We ran r2SCAN with a full core hole on an O atom (neighbours Ga at 1.85 Å (which has 4 O), Ga at 1.93 Å (5 O), Zn at 2.12 Å (4 O), In at 2.25 Å (6 O); 3.6 Å from the defect) at an O vacancy (charge 0; the missing O was bonded to 2 In and 1 Ga; nearest metals In at 1.7 Å, In at 1.8 Å, Ga at 2.2 Å, Ga at 2.9 Å and In at 3.4 Å) in a-InGaZnO₄ (low density, 5.24 g/cc) (broadened by 1 eV, energy scale aligned to the experimental peak of ZnO) (remark: such values missed their lab check; a learned potential made the glass) and found that its oxygen K-edge photoabsorption onset (defined by σ reaching 0.25 Mb) is 532.26 eV, its center of gravity of the O K-edge absorption from 528 to 548 eV is 538.78 eV, its position of the 1st of 4 absorption peaks at the O K edge is 533.8 eV, its O K-edge NEXAFS peak energy (2nd peak out of 4) is 537.9 eV, its oxygen K-edge NEXAFS peak position (3rd peak out of 4) is 540.6 eV and its location of the 4th of 4 maxima in the O K-edge absorption cross-section is 544.3 eV.
We ran LAK with a full core hole on r2SCAN geometries on an O atom (neighbours Ga at 1.87 Å (which has 4 O), Ga at 1.88 Å (4 O), Ga at 1.97 Å (4 O)) in In-Ga-O in the amorphous phase (In:Ga at. ratio 1:2) (undefected host, quenched structure no. 8, broadening width 1 eV, energies corrected to reproduce the experimental peak in ZnO) (remark: such values missed their lab check; a learned potential made the glass) and found that its oxygen K-edge photoabsorption onset (defined by σ reaching 0.25 Mb) is 532.98 eV, its center of gravity of the O K-edge absorption from 528 to 548 eV is 538.44 eV, its position of the 1st of 2 absorption peaks at the O K edge is 534.8 eV and its O K-edge NEXAFS peak energy (2nd peak out of 2) is 546.4 eV.
When an O atom (neighbours Zn at 1.90 Å (which has 4 O), Zn at 1.98 Å (4 O), Zn at 2.00 Å (4 O), In at 2.13 Å (5 O)) in In-Zn-O in the amorphous phase (In:Zn at. ratio 1:1) (undefected host, quenched structure no. 7, broadening width 1 eV, energies corrected to reproduce the experimental peak in ZnO) is calculated with r2SCAN with a full core hole (remark: such values missed their lab check; a learned potential made the glass), the oxygen K-edge photoabsorption onset (defined by σ reaching 0.25 Mb) is 532.30 eV, the center of gravity of the O K-edge absorption from 528 to 548 eV is 538.70 eV, the position of the 1st of 3 absorption peaks at the O K edge is 535.2 eV, the O K-edge NEXAFS peak energy (2nd peak out of 3) is 537.8 eV and the oxygen K-edge NEXAFS peak position (3rd peak out of 3) is 542.4 eV.
We ran r2SCAN with a full core hole on an O atom (neighbours Ga at 1.91 Å (which has 5 O), Zn at 2.03 Å (5 O), Zn at 2.06 Å (4 O), In at 2.11 Å (6 O)) in amorphous indium gallium zinc oxide with an atomic ratio of In:Ga:Zn = 1:4:1 (undefected host, quenched structure no. 7, broadening width 1 eV, energies corrected to reproduce the experimental peak in ZnO) (remark: such values missed their lab check; a learned potential made the glass) and found that its oxygen K-edge photoabsorption onset (defined by σ reaching 0.25 Mb) is 532.29 eV, its center of gravity of the O K-edge absorption from 528 to 548 eV is 538.68 eV and its energy of the absorption maximum in the single-peaked O K-edge spectrum is 537.1 eV.
When the mean spectrum of 8 random O atoms in In-Ga-O in the amorphous phase (In:Ga at. ratio 1:1) (undefected host, quenched structure no. 7, broadening width 1 eV, energies corrected to reproduce the experimental peak in ZnO) is calculated with r2SCAN with half a core hole (remark: such values missed their lab check; a learned potential made the glass), the oxygen K-edge photoabsorption onset (defined by σ reaching 0.25 Mb) is 531.99 eV, the center of gravity of the O K-edge absorption from 528 to 548 eV is 538.90 eV, the position of the 1st of 2 absorption peaks at the O K edge is 534.2 eV and the O K-edge NEXAFS peak energy (2nd peak out of 2) is 538.7 eV.
When an O atom (neighbours Ga at 1.89 Å (which has 4 O), Zn at 1.97 Å (4 O), In at 2.13 Å (5 O), In at 2.21 Å (5 O); 2.91 Å from the defect) at an O vacancy (charge +2; the missing O was bonded to 1 In, 1 Ga and 2 Zn; nearest metals Zn at 2.1 Å, In at 2.5 Å, Ga at 2.6 Å, Zn at 2.7 Å and Zn at 3.5 Å) in amorphous indium gallium zinc oxide with an atomic ratio of In:Ga:Zn = 4:2:3 (broadened by 1 eV, energy scale aligned to the experimental peak of ZnO) is calculated with LAK with a full core hole on r2SCAN geometries (remark: such values missed their lab check; a learned potential made the glass; includes a lasting rearrangement of the glass), the oxygen K-edge photoabsorption onset (defined by σ reaching 0.25 Mb) is 532.62 eV, the center of gravity of the O K-edge absorption from 528 to 548 eV is 538.43 eV and the energy of the absorption maximum in the single-peaked O K-edge spectrum is 535.2 eV.
When an O atom (neighbours Ga at 1.83 Å (which has 4 O), Ga at 1.84 Å (4 O), In at 2.27 Å (6 O)) in amorphous indium gallium zinc oxide with an atomic ratio of In:Ga:Zn = 2:2:1 (undefected host, quenched structure no. 8, broadening width 1 eV, energies corrected to reproduce the experimental peak in ZnO) is calculated with r2SCAN with half a core hole (remark: such values missed their lab check; a learned potential made the glass), the oxygen K-edge photoabsorption onset (defined by σ reaching 0.25 Mb) is 532.12 eV, the center of gravity of the O K-edge absorption from 528 to 548 eV is 539.21 eV, the position of the 1st of 4 absorption peaks at the O K edge is 533.9 eV, the O K-edge NEXAFS peak energy (2nd peak out of 4) is 536.0 eV, the oxygen K-edge NEXAFS peak position (3rd peak out of 4) is 539.3 eV and the location of the 4th of 4 maxima in the O K-edge absorption cross-section is 543.7 eV.
We ran LAK with a full core hole on r2SCAN geometries on an O atom (neighbours Ga at 1.81 Å (which has 4 O), Ga at 1.84 Å (5 O), Zn at 2.06 Å (4 O)) in Ga-Zn-O in the amorphous phase (Ga:Zn at. ratio 2:1) (undefected host, quenched structure no. 8, broadening width 1 eV, energies corrected to reproduce the experimental peak in ZnO) (remark: such values missed their lab check; a learned potential made the glass) and found that its oxygen K-edge photoabsorption onset (defined by σ reaching 0.25 Mb) is 532.61 eV, its center of gravity of the O K-edge absorption from 528 to 548 eV is 538.70 eV, its position of the 1st of 2 absorption peaks at the O K edge is 535.2 eV and its O K-edge NEXAFS peak energy (2nd peak out of 2) is 536.7 eV.
When an O atom (neighbours Zn at 1.94 Å (which has 4 O), In at 2.17 Å (5 O), In at 2.28 Å (5 O), In at 2.33 Å (5 O)) in In-Zn-O in the amorphous phase (In:Zn at. ratio 2:1) (undefected host, quenched structure no. 3, broadening width 1 eV, energies corrected to reproduce the experimental peak in ZnO) is calculated with LAK with a full core hole on r2SCAN geometries (remark: such values missed their lab check; a learned potential made the glass), the oxygen K-edge photoabsorption onset (defined by σ reaching 0.25 Mb) is 531.38 eV, the center of gravity of the O K-edge absorption from 528 to 548 eV is 538.39 eV, the position of the 1st of 4 absorption peaks at the O K edge is 533.2 eV, the O K-edge NEXAFS peak energy (2nd peak out of 4) is 537.1 eV, the oxygen K-edge NEXAFS peak position (3rd peak out of 4) is 540.0 eV and the location of the 4th of 4 maxima in the O K-edge absorption cross-section is 542.7 eV.
We ran r2SCAN with a full core hole on an O atom (neighbours Ga at 1.86 Å (which has 5 O), Ga at 1.87 Å (4 O), In at 2.22 Å (6 O)) in In-Ga-O in the amorphous phase (In:Ga at. ratio 1:5) (undefected host, quenched structure no. 6, broadening width 1 eV, energies corrected to reproduce the experimental peak in ZnO) (remark: such values missed their lab check; a learned potential made the glass) and found that its oxygen K-edge photoabsorption onset (defined by σ reaching 0.25 Mb) is 532.69 eV, its center of gravity of the O K-edge absorption from 528 to 548 eV is 538.67 eV, its position of the 1st of 3 absorption peaks at the O K edge is 534.5 eV, its O K-edge NEXAFS peak energy (2nd peak out of 3) is 537.9 eV and its oxygen K-edge NEXAFS peak position (3rd peak out of 3) is 545.2 eV.
We ran LAK with a full core hole on r2SCAN geometries on an O atom (neighbours Zn at 1.91 Å (which has 4 O), In at 2.09 Å (5 O), In at 2.16 Å (6 O), Ga at 2.31 Å (4 O); 2.34 Å from the defect) at an O vacancy (charge 0; the missing O was bonded to 1 In, 1 Ga and 2 Zn; nearest metals In at 1.5 Å, Ga at 1.8 Å, Zn at 1.8 Å, Zn at 2.8 Å and Ga at 3.7 Å) in amorphous indium gallium zinc oxide with an atomic ratio of In:Ga:Zn = 2:1:1 (broadened by 1 eV, energy scale aligned to the experimental peak of ZnO) (remark: such values missed their lab check; a learned potential made the glass) and found that its oxygen K-edge photoabsorption onset (defined by σ reaching 0.25 Mb) is 531.39 eV, its center of gravity of the O K-edge absorption from 528 to 548 eV is 538.45 eV, its position of the 1st of 4 absorption peaks at the O K edge is 533.6 eV, its O K-edge NEXAFS peak energy (2nd peak out of 4) is 535.3 eV, its oxygen K-edge NEXAFS peak position (3rd peak out of 4) is 539.2 eV and its location of the 4th of 4 maxima in the O K-edge absorption cross-section is 546.3 eV.
When an O atom (neighbours Ga at 1.84 Å (which has 4 O), Ga at 2.06 Å (5 O), In at 2.08 Å (4 O)) in amorphous indium gallium zinc oxide with an atomic ratio of In:Ga:Zn = 2:3:1 (undefected host, quenched structure no. 7, broadening width 1 eV, energies corrected to reproduce the experimental peak in ZnO) is calculated with r2SCAN with half a core hole (remark: such values missed their lab check; a learned potential made the glass), the oxygen K-edge photoabsorption onset (defined by σ reaching 0.25 Mb) is 531.83 eV, the center of gravity of the O K-edge absorption from 528 to 548 eV is 538.98 eV, the position of the 1st of 4 absorption peaks at the O K edge is 534.2 eV, the O K-edge NEXAFS peak energy (2nd peak out of 4) is 537.0 eV, the oxygen K-edge NEXAFS peak position (3rd peak out of 4) is 543.9 eV and the location of the 4th of 4 maxima in the O K-edge absorption cross-section is 546.2 eV.
When an O atom (neighbours Zn at 1.94 Å (which has 4 O), Zn at 1.97 Å (4 O), Zn at 2.07 Å (4 O), In at 2.14 Å (6 O)) in In-Zn-O in the amorphous phase (In:Zn at. ratio 1:2) (undefected host, quenched structure no. 2, broadening width 1 eV, energies corrected to reproduce the experimental peak in ZnO) is calculated with r2SCAN with a full core hole (remark: such values missed their lab check; a learned potential made the glass), the oxygen K-edge photoabsorption onset (defined by σ reaching 0.25 Mb) is 532.30 eV, the center of gravity of the O K-edge absorption from 528 to 548 eV is 538.43 eV, the position of the 1st of 4 absorption peaks at the O K edge is 534.1 eV, the O K-edge NEXAFS peak energy (2nd peak out of 4) is 535.4 eV, the oxygen K-edge NEXAFS peak position (3rd peak out of 4) is 537.5 eV and the location of the 4th of 4 maxima in the O K-edge absorption cross-section is 546.3 eV.
When an O atom (neighbours Ga at 1.87 Å (which has 5 O), Zn at 1.93 Å (5 O), In at 2.09 Å (5 O)) in amorphous indium gallium zinc oxide with an atomic ratio of In:Ga:Zn = 3:2:1 (undefected host, quenched structure no. 6, broadening width 1 eV, energies corrected to reproduce the experimental peak in ZnO) is calculated with LAK with a full core hole on r2SCAN geometries (remark: such values missed their lab check; a learned potential made the glass), the oxygen K-edge photoabsorption onset (defined by σ reaching 0.25 Mb) is 531.86 eV, the center of gravity of the O K-edge absorption from 528 to 548 eV is 538.76 eV, the position of the 1st of 3 absorption peaks at the O K edge is 534.4 eV, the O K-edge NEXAFS peak energy (2nd peak out of 3) is 539.0 eV and the oxygen K-edge NEXAFS peak position (3rd peak out of 3) is 544.6 eV.
We ran r2SCAN with a full core hole on an O atom (neighbours Ga at 1.82 Å (which has 5 O), Zn at 1.89 Å (4 O), Zn at 1.99 Å (3 O); 2.48 Å from the defect) at an O vacancy (charge 0; the missing O was bonded to 2 Ga and 2 Zn; nearest metals Zn at 1.6 Å, Ga at 1.6 Å, Zn at 2.2 Å, Ga at 2.3 Å and Ga at 3.2 Å) in Ga-Zn-O in the amorphous phase (Ga:Zn at. ratio 5:1) (broadened by 1 eV, energy scale aligned to the experimental peak of ZnO) (remark: such values missed their lab check; a learned potential made the glass) and found that its oxygen K-edge photoabsorption onset (defined by σ reaching 0.25 Mb) is 532.14 eV, its center of gravity of the O K-edge absorption from 528 to 548 eV is 538.74 eV, its position of the 1st of 3 absorption peaks at the O K edge is 536.1 eV, its O K-edge NEXAFS peak energy (2nd peak out of 3) is 542.0 eV and its oxygen K-edge NEXAFS peak position (3rd peak out of 3) is 545.1 eV.
When an O atom (neighbours Zn at 1.91 Å (which has 4 O), Zn at 2.00 Å (4 O), Zn at 2.01 Å (4 O), Zn at 2.05 Å (4 O)) in In-Zn-O in the amorphous phase (In:Zn at. ratio 1:5) (undefected host, quenched structure no. 2, broadening width 1 eV, energies corrected to reproduce the experimental peak in ZnO) is calculated with LAK with a full core hole on r2SCAN geometries (remark: such values missed their lab check; a learned potential made the glass), the oxygen K-edge photoabsorption onset (defined by σ reaching 0.25 Mb) is 531.76 eV, the center of gravity of the O K-edge absorption from 528 to 548 eV is 538.79 eV, the position of the 1st of 4 absorption peaks at the O K edge is 534.7 eV, the O K-edge NEXAFS peak energy (2nd peak out of 4) is 537.0 eV, the oxygen K-edge NEXAFS peak position (3rd peak out of 4) is 540.9 eV and the location of the 4th of 4 maxima in the O K-edge absorption cross-section is 543.9 eV.